Computed values

crystal & measured & theory & remark & result \\
\hline
Pn-3m SiC2N4(100) on P-4m2 InGaP2(100) [zincblende (110)], fit 2 & - & r²SCAN+rVV10 & - & work of separation 0.791 J/m²; shortest distance across 1.74 Å; interface dipole 1.36 eV \\
Ge(110)/SrHfO3(010) junction, lattice match 4 & the interface of SrHfO3 with Ge: valence band offset = 3.27 eV (Ge's edge is the higher) & r²SCAN+rVV10 with HSE06 band edges & - & valence offset (film less substrate) 3.61 eV; conduction offset (film less substrate) -1.46 eV \\
vertical MoTe2/PbBi2Te4 heterostructure of monolayers & - & HSE06 with r²SCAN's spin-orbit shift & unreliable, as it has next to no gap & calculated upper sheet's gap 1.37 eV \\
SnSe2(0001)/ThCu2P2(0001) junction & - & r²SCAN+rVV10 & - & work of separation 0.929 J/m²; shortest distance across 2.42 Å; interface dipole 0.814 eV \\
SnS(100)/SnO2(110) junction & - & r²SCAN+rVV10 with HSE06 band edges & - & valence offset (film less substrate) 2.62 eV; conduction offset (film less substrate) 1.00 eV \\
Fm-3m Cu(110) on P21/m ZrS3(001) & - & r²SCAN+rVV10 & - & shortest distance across 2.22 Å; interface dipole -0.694 eV \\
η-Hf3N2 & - & r2SCAN & - & energy of formation -1.61 eV per atom \\
SrGd2O4(001)/tetragonal BaTiO3(110) junction & - & r²SCAN+rVV10 & - & work of separation 1.87 J/m²; shortest distance across 1.95 Å; interface dipole -0.394 eV \\
NbGe2 on GaAs(110) & - & r2SCAN & - & interface energy 1.09 J/m² \\
vertical InOCl/MoxW1−xTe2 (x = 0.5) heterostructure of monolayers & - & r²SCAN+rVV10 & - & binding energy 11.7 meV/Å²; spacing 3.58 Å; interface dipole 0.0112 eV \\
Ca3SiO(100) covered by Ag(110) & - & r²SCAN+rVV10 with HSE06 band edges & this method failed a lab check: a barrier's change between two metals on one substrate & electron barrier 0.705 eV; hole barrier -0.152 eV \\
MoC(10-11)/TiN(100) junction & - & r²SCAN+rVV10 & - & work of separation 2.44 J/m²; shortest distance across 2.17 Å; contact potential 1.15 eV \\